Simulation summary

PBEsol predicts that tetragonal Sn3Se2Te [I4/mmm, tetragonal] (-2% biaxial strain in the (100) plane) has a ΔE vs. the undeformed cell of 6.404 meV/atom and an average in-plane normal stress (+ tensile, − compressive) of -1.964 GPa.

PET-OMat-S (machine-learned potential) gives trigonal HfSiC2 [P3m1, trigonal] a stiffness matrix element C44 of 15.34 GPa.

PET-OMat-S (machine-learned potential) gives tetragonal AgPdSn [I4/mmm, tetragonal] a lowest optical phonon frequency at Γ (imaginary shown as negative) of 56.09 cm⁻¹.

LDA predicts that tetragonal InNbO4 [P-4m2, tetragonal] (at 4 GPa) has a mh* (harmonic average over directions) of 1.513 m0.

r2SCAN predicts that cubic Mn6ZnGaN2 [Fm-3m, cubic] has a DOS near EF (about ±0.2 eV) of 0.694 states/eV per atom, a spin polarization around the Fermi energy of -23.12 % and a largest atomic spin magnetic moment of 2.865 Bohr magnetons.

rev-vdW-DF2 predicts that rhombohedral CuBiNCl [R3m, rhombohedral] has an average volume per atom of 17.7 Å³ per atom.

rigid-ion Morse (force field) gives rhombohedral Mg2Zn5O7 [R3m, rhombohedral] (at 12 GPa) an average volume per atom of 11.0 Å³ per atom.

r2SCAN predicts that Mg2SnSiN4 [I-4] (+1.6% uniaxial strain along [001]) has a conduction-band effective mass of 0.27 m0.

MACE-MPA-0 (machine-learned potential) gives CuAu-I-type PtMn (at 10 GPa, started as Cmmm) a relative enthalpy ΔH (vs. CsCl-type) of -26.51 meV/atom.

r2SCAN predicts that trigonal MoWN2 [P-3m1, trigonal] (-3.6% uniaxial strain along [0001]) has a DOS near EF (about ±0.2 eV) of 0.414 states/eV per atom and an average Fermi velocity of 7.442 10⁵ m/s.

r2SCAN+rVV10 predicts that Mo3PtS8 [P-6m2] (remark: doubtful: it includes the strain energy of another functional's geometry) has a formation energy from the elements of -0.73 eV atom⁻¹.

LDA+U predicts that tetragonal Ti3VO8 [P-4m2, tetragonal] (remark: doubtful) has a DOS near EF (about ±0.4 eV) of 0.218 states/eV per atom and a spin polarization around the Fermi energy of 99.86 %.

PBE+D3(BJ) gives romarchite (SnO) (+2.4% biaxial strain in the (001) plane, other dimensions held) a ΔE vs. the undeformed cell of 9.683 meV/atom and an average in-plane normal stress (+ tensile, − compressive) of 3.833 GPa.

MACE-MPA-0+D3(BJ) (machine-learned potential) gives orthorhombic Sc3GaN4 [Cmmm, orthorhombic] a B0 of 219 GPa.

PBEsol predicts that rhombohedral ZrMoN2 [R-3m, rhombohedral] (+1.5% biaxial strain in the (0001) plane) has an average volume per atom of 10.9 Å³ per atom.

PBE+rVV10L+U gives tetragonal Pb2BiVO6 [P4/mmm, tetragonal] (remark: not the ground state) a net magnetization of 0.10 Bohr magnetons per atom.